- TiRhZn [No. 164]: optPBE-vdW (remark: doubtful: it includes the strain energy of another functional's geometry) E_form -0.57 eV per atom